Calculations on an O atom (bonded to 4 In; 3.07 Å from the defect) at interstitial H (charge -1; as H on metal; nearest metals Zn at 1.5 Å, Ga at 2.1 Å, In at 2.6 Å, In at 3.2 Å and Ga at 3.5 Å) in amorphous oxide with a metal composition of In:Ga:Zn = 2:1:1 with LAK on r2SCAN geometries (remark: such values missed their lab check; a learned potential made the glass; usually not the lowest form at this charge) yield a quadrupole coupling C_Q of ¹⁷O of 2.15 MHz.
Calculations on loss of one I atom from adsorbed AlF₂I to the surface, forming AlF₂* and I*, on Al-terminated Al₃Ti(110) with rev-vdW-DF2 yield a Al-I distance in the transition state (breaking bond) of 3.12 Å, a magnitude of the transition state's imaginary frequency (rigid slab) of 32 cm-1, a net Bader charge on the adsorbate in the transition state of -1.22 e and a zero-point correction to the forward barrier of -0.01 eV.
With HSE06, we obtain for a gold interstitial in alpha-Si₃N₄ (remark: a lower state may be missing; this method missed its lab check on levels) an emission width at 300 K (hole capture at charge 0) of 0.64 eV.
Calculations on the reaction Cu(acac)2(g) + 8 Al(CH3)2Cl(g) → CuAl2(s) + 2 Al(acac)(CH3)2(g) + 4 Al(CH3)Cl2(g) + 8 CH3(g) (acac: acetylacetonate) with RPBE//rev-vdW-DF2 (remark: this method missed its lab check, putting depositions too far uphill) yield an electronic reaction energy of 8.99 eV, a reaction free energy with each gas at 1 bar (200 °C) of 5.57 eV, a reaction free energy with each gas at 1 bar (300 °C) of 4.99 eV and a reaction free energy with each gas at 1 bar (400 °C) of 4.41 eV.